Simulation summary

formula	space group	system	method	remark	surface energy [J/m2]
Ti₃NiZn₂	P-3m1	(01-11) facet	r2SCAN+rVV10	-	2.21
Cu15Hg8ReSi8Te24S8	P1	(10-1) surface	r2SCAN+rVV10	-	0.47
Zr₅CuBi₃	P6₃/mcm	(21-30) facet	r2SCAN+rVV10	-	1.43
Nb₅C₂	C2/c	(100) facet	LDA	-	2.77
Ga4As3N	P-43m	(110) surface	r2SCAN+rVV10	-	0.69
Cu₄SiP₈	I4₁/a	(121) facet	r2SCAN+rVV10	-	1.01
alpha-Ge₃N₄	-	(21-30) facet	r2SCAN+rVV10	may be polar	2.36
PN₉S	P2₁/c	(101) facet	r2SCAN+rVV10	-	0.13
Sc₅Ge₃	P6₃/mcm	(0001) facet	r2SCAN+rVV10	-	1.54
Ca₃AlN₃	P2₁/c	(011) facet	r2SCAN+rVV10	-	1.39
tetragonal YSi₂	-	(105) facet	r2SCAN	-	0.56
Cu₂GaBS₄	I-4	(110) facet	r2SCAN	-	0.48
Sc₃TiO₆	R-3	(0001) facet	r2SCAN+rVV10	perhaps lowered by a distortion	1.53
ScNbN₂	P6₃/mmc	(10-10) facet	r2SCAN	-	2.41
Al2Hf5N3	R-3m	(01-15) surface	r2SCAN+rVV10	-	2.09
In₂₈Ga₃AsO₄₈	P-1	(111) facet	r2SCAN	-	0.98